decomposition of surface-bound Rh(CH$_2$CHCH$_2$)(CO)$_2$ to surface-bound Rh(CH$_2$CHCH)(CO)$_2$ and H on Rh(111) with 7.9 coadsorbed CO per nm², A = 1.01 nm²; RPBE//rev-vdW-DF2 (remark: the barrier may be too high, as the path starts above the reactants' lowest state; the layer rearranges into a higher form than its reference, and a lower one may exist); apparent activation barrier, referenced to the gas-phase reactant: 1.94 eV; difference in gas-referenced transition-state energy between the covered and clean surfaces (covered − clean): 2.36 eV
the reaction Ru(dmpd)2* → Ru(dmpd)* + dmpd* on Ru(0001) precovered with 5.0 H per nm², 1.59 nm² cell, dmpd: 2,4-dimethylpentadienyl; r²SCAN+rVV10//rev-vdW-DF2 (remark: the same calculation in rev-vdW-DF2 missed its lab check on clean surfaces' barriers; the barrier may be far too high, as the path may not begin at the reactant's lowest pose; the search may have missed a lower arrangement of the layer; any barrier to entering the layer is left out; DFT didn't follow the whole path; the saddle is mainly another motion than the bond's breaking); apparent activation barrier, referenced to the gas-phase reactant: -0.85 eV
conversion of adsorbed Ir(acac)3 into adsorbed Ir(CH$_3$C(O)CC(CH$_3$)O)(acac)2 plus adsorbed H on Ir(211) covered beforehand with 1.1 acac per nm², 1.82 nm² cell, acac: acetylacetonate; rev-vdW-DF2 (remark: this method missed its lab check on clean surfaces' barriers; any barrier to entering the layer is left out); apparent activation barrier, referenced to the gas-phase reactant: -1.68 eV
reaction SiH3N(CH3)2* → N(CH3)2* + SiH3* on Ni/Si-terminated NiSi(111) precovered with 3.5 N(CH3)2 per nm², A = 1.16 nm²; r²SCAN+rVV10//rev-vdW-DF2 (remark: the same calculation in rev-vdW-DF2 missed its lab check on clean surfaces' barriers; the barrier may be far too high, as the path may not begin at the reactant's lowest pose; the layer rearranges into a higher form than its reference, and a lower one may exist; getting through the layer probably has a higher barrier); apparent activation barrier, referenced to the gas-phase reactant: 0.11 eV
dissociation of adsorbed N$_2$H$_4$ into 2 adsorbed NH$_2$ on Mo(110) at an acac precoverage of 2.3 nm⁻², 1.75 nm² cell, acac: acetylacetonate; rev-vdW-DF2 (remark: this method missed its lab check on clean surfaces' barriers; the layer has a lower arrangement that the search missed; any barrier to entering the layer is left out); apparent activation barrier, referenced to the gas-phase reactant: -1.33 eV
RuH$_2$(PF$_3$)$_4$(ads) → RuH$_2$(PF$_3$)$_3$(ads) + PF$_3$(ads) on RuAl(100) (Al termination, H precoverage 13.6 nm⁻²), A = 1.61 nm²; RPBE//rev-vdW-DF2 (remark: any barrier to entering the layer is left out; only an estimate, as no saddle converged); apparent activation barrier, referenced to the gas-phase reactant: 1.09 eV
surface reaction AlH(CH$_3$)$_2$(ads) → Al(CH$_3$)$_2$(ads) + H(ads) on Al/Ir-terminated IrAl(110) initially covered with CH$_3$ at 7.8 per nm², A = 1.02 nm²; r²SCAN+rVV10//rev-vdW-DF2 (remark: the same calculation in rev-vdW-DF2 missed its lab check on clean surfaces' barriers; the surface itself rearranges; the layer rearranges into a higher form than its reference, and a lower one may exist; any barrier to entering the layer is left out); apparent activation barrier, referenced to the gas-phase reactant: -0.21 eV
reaction ScCp2Cl* → ScCpCl* + (Cp)* on Al/Sc-terminated Al3Sc(111) precovered with 10.3 Sc per nm², A = 2.03 nm²; rev-vdW-DF2 (remark: this method missed its lab check on clean surfaces' barriers; the program warned about an electronic state; DFT didn't follow the whole path); apparent activation barrier, referenced to the gas-phase reactant: -2.91 eV
the reaction CuI* → Cu* + I* on Al-terminated θ-CuAl2(001) precovered with 6.2 C2H5 per nm², 1.46 nm² cell; r²SCAN+rVV10//rev-vdW-DF2 (remark: the same calculation in rev-vdW-DF2 missed its lab check on clean surfaces' barriers; the layer has a lower arrangement that the search missed; the barrier may be too high, as the path starts above the reactants' lowest state; the saddle has no imaginary mode on a rigid slab; the surface itself rearranges); apparent activation barrier, referenced to the gas-phase reactant: -2.24 eV; difference in gas-referenced transition-state energy between the covered and clean surfaces (covered − clean): 1.15 eV
bond-breaking step that turns adsorbed SiCl$_3$CH$_3$ into adsorbed SiCl$_2$CH$_3$ plus chlorine adatom on Co/Si-terminated CoSi$_2$(110); RPBE//rev-vdW-DF2; apparent activation barrier, referenced to the gas-phase reactant: 1.26 eV
dissociation of adsorbed Mo(C$_6$H$_6$)$_2$ into adsorbed Mo(C$_6$H$_6$) and C$_6$H$_6$ on the Si-terminated (112) surface of tetragonal MoSi$_2$ carrying 3.6 N(CH$_3$)$_2$ per nm², A = 1.65 nm²; RPBE//rev-vdW-DF2 (remark: the barrier may be too high, as the path starts above the reactants' lowest state; only an estimate, as no saddle converged); apparent activation barrier, referenced to the gas-phase reactant: 4.59 eV
Si$_3$H$_8$* → SiH$_3$SiHSiH$_3$* + H* on the Ni-terminated (100) surface of δ-Ni$_2$Si (b < a < c setting) with 2.9 PF$_3$/nm² preadsorbed, A = 1.05 nm²; r²SCAN+rVV10//rev-vdW-DF2 (remark: the same calculation in rev-vdW-DF2 missed its lab check on clean surfaces' barriers; the layer rearranges into a higher form than its reference, and a lower one may exist); apparent activation barrier, referenced to the gas-phase reactant: -3.36 eV; difference in gas-referenced transition-state energy between the covered and clean surfaces (covered − clean): 0.07 eV
reaction AlH3(N(CH3)3)* → AlH3* + N(CH3)3* on Al-terminated Al3Ta(110) precovered with 7.2 Cl per nm², A = 1.4 nm²; rev-vdW-DF2 (remark: this method missed its lab check on clean surfaces' barriers; the layer has a lower arrangement that the search missed; the surface itself rearranges; may include a further rebuilding of the surface; further bonds break past the saddle); apparent activation barrier, referenced to the gas-phase reactant: -0.36 eV; difference in gas-referenced transition-state energy between the covered and clean surfaces (covered − clean): 0.67 eV